Simulation summary

Within r²SCAN, Zr2SeS2 (C2/m) is found to have a volumetric mass density of 5.03 g/cm^3, an E_compound − E_competing phases of 11 meV/atom, a crystal binding energy relative to isolated atoms of 5.73 eV/atom and a density of states at the Fermi energy of 0.47 per eV per atom. Within r2SCAN+rVV10, monoclinic Se7Sn5 (C2/m, #12) is found to have a volumetric mass density of 5.94 g/cm^3, an E_compound − E_competing phases of 28 meV/atom, a crystal binding energy relative to isolated atoms of 3.45 eV/atom and a density of states at the Fermi energy of 0.19 per eV per atom. Within r2SCAN+D4, trigonal F2O6P2Zr (P-3m1, #164) is found to have a mean atomic volume of 13.7 A^3/atom. Within r²SCAN, orthorhombic Pt2ScSi (Pnma, #62) is found to have a volumetric mass density of 12.00 g/cm^3, an E_compound − E_competing phases of 15 meV/atom, a crystal binding energy relative to isolated atoms of 6.21 eV/atom and a density of states at the Fermi energy of 0.34 per eV per atom. Within r²SCAN, the (100) surface of Ca8Mg8(AsO4)7(PO4)F8 (C2) is found to have an ionisation energy of 6.30 eV. orthorhombic As2AuLa (Fmm2, #42) was studied in r²SCAN, where its formation enthalpy equals -0.92 eV/atom. Within r²SCAN, Sc2ZrCo (Cmcm) is found to have a bulk modulus B0 of 79 GPa. Within HSE, cubic MgMo2O4 (Fd-3m, #227) is found to have a calculated E_gap of 2.62 eV. Within r²SCAN, kesterite Ag2S4SiZn is found to have a net magnetization of 0.00 μB/atom. hexagonal NiScSn (P-62c, #190) was studied in r²SCAN, where its bulk modulus B0 equals 113 GPa. triclinic Ge11MoTa18 (P1, #1) (no spin) was studied in r²SCAN, where its formation enthalpy equals -0.28 eV/atom. Within r²SCAN, double perovskite barium calcium tungsten oxide (Fm-3m, #225) is found to have a formation enthalpy of -3.07 eV/atom. Sr3Al2O6 (I4/mmm) was studied in r²SCAN, where its volumetric mass density equals 4.83 g/cm^3, its E_compound − E_competing phases equals 43 meV/atom and its crystal binding energy relative to isolated atoms equals 5.86 eV/atom. The (001) surface of monoclinic BrSeTi (P21/m, #11) was studied in r2SCAN+rVV10, where its surface energy σ equals 0.15 J m⁻². A dilute Au dopant in tetragonal AuCo11Ga24 (I4/mmm, #139) was studied in r²SCAN (remark: with the Au on Ga), where its dissolution energy of the dopant equals 0.10 eV, its enthalpy of solution of the dopant at saturation equals 0.31 eV, its change in supercell volume induced by a single dopant atom equals 4.9 Å3 and its vacancy–solute binding energy Eb equals 0.15 eV. Within r2SCAN+rVV10, the (100) surface of orthorhombic Ge4ScTi (Amm2, #38) is found to have a work function of 4.54 eV. Within r²SCAN, the (113) surface of tetragonal Fe3Ga2Mn3 (P-4m2, #115) is found to have a surface energy σ of 1.84 J m⁻². tetragonal AsIn4P3 (I-42m, #121) was studied in G0W0@r2SCAN (with r2SCAN's spin-orbit coupling added), where its calculated minimum direct band gap (G0W0+SOC) equals 1.12 eV and its calculated G₀W₀+SOC gap difference Eg(direct) − Eg(fundamental) equals 0.00 eV. Within r²SCAN, monoclinic As24Co23PdRh24 (Pm, #6) is found to have a formation enthalpy of -0.25 eV/atom. Within r2SCAN+rVV10, Ba3SiO (Pnma) is found to have a volumetric mass density of 4.98 g/cm^3, an E_compound − E_competing phases of -32 meV/atom and a crystal binding energy relative to isolated atoms of 4.31 eV/atom. Within r²SCAN, monoclinic Cu6La (P21/c, #14) is found to have a *H2O adsorption energy ΔE from r2SCAN of -0.86 eV, a *NH3 adsorption energy ΔE from r2SCAN of -0.90 eV and a ΔEad(H2O) − ΔEad(NH3) from DFT with r²SCAN of 0.037 eV. The (20-1) surface of monoclinic Al2Si4W3 (C2, #5) was studied in r²SCAN, where its surface energy σ equals 2.25 J m⁻². aluminium antimonide was studied in derived from a search for surface states (r2SCAN+rVV10), where its surface-to-bulk band gap ratio (semilocal DFT) equals 62 %. The (001) surface of tetragonal NiO2Rb2 (I4/mmm, #139) was studied in HSE06, as a correction to r2SCAN+rVV10 (remark: about 1.0 eV more on a face of like energy), where its HSE06 depth of the valence band maximum below the vacuum level equals 4.30 eV and its electron affinity χ of the lowest-energy surface calculated with HSE06 equals 0.24 eV.